We ran HISS on tetragonal PtZn2Ga (P4/mmm, #123) (remark: without LO-TO splitting) and found that its top zone-centre optical mode is 239 cm-1.
We ran PBEsol+DMFT on tetragonal TaHfWMo (P4mm, #99) and found that its calculated band-gap energy is 0.00 eV.
We ran HISS on rhombohedral SnGe4 (R3m, #160) and found that its calculated band-gap energy is 0.00 eV.
We ran CAM-B3LYP on tetragonal LiSr2NS (P4/mmm, #123) and found that its energy at which optical absorption first reaches 10 per micrometre is 5.639 eV, its optical reflectance for 589 nm light is 11.01 %, its index of refraction at 589 nm is 1.993, its k at 589 nm is 0.000, its index of refraction at 193 nm is 2.510 and its k at 193 nm is 0.534.
When GeSi3 (Pmma) (+1% uniaxial strain along [100]) is calculated with HSE06 hybrid DFT, the calculated Eg (direct) is 1.059 eV.
When Tl2ZrF6 (P-3m1) is calculated with r2SCAN meta-GGA, the length of lattice vector a is 6.120 Å, the length of lattice vector c is 4.807 Å, the D_calc is 6.540 g/cm^3, the average distance from each atom to its closest neighbor is 2.188 Å, the minimum distance from F to its nearest neighbors is 2.018 Å and the distance from fluorine to the furthest atom in its first coordination sphere is 2.018 Å.
When TiRu2RhAl2 (P4mm) is calculated with WC, the E_form is -0.84 eV per atom.
When rhombohedral Y6NbS12 (R-3, #148) is calculated with MACE-MPA-0 (machine-learned potential), the G_Hill is 15.96 GPa, the isotropic Young's modulus in the Voigt–Reuss–Hill (VRH) scheme is 43.87 GPa, the elastic modulus C11 is 80.59 GPa, the elastic modulus C12 is 55.35 GPa, the elastic modulus C13 is 41.24 GPa and the elastic modulus C33 is 87.97 GPa.
We ran GGA-PBEsol on CuAgIn2S2Se2 (P1) and found that its bulk elastic modulus is 63 GPa.
We ran LAK on orthorhombic Sc2SnP (Cmcm, #63) (in the unit cell of Sc2GaP) and found that its N(E) within ~0.2 eV of EF is 0.341 states/eV per atom.
We ran M06-SX on orthorhombic In2Ga2P3As (Cmm2, #35) (in the unit cell of In2Ga2P3Sb) and found that its calculated band-gap energy is 1.15 eV.
When YRu2GeSi (I4mm) (+2% biaxial strain in the (001) plane) is calculated with GGA-PBEsol (remark: without LO-TO splitting), the top zone-centre optical mode is 385 cm-1.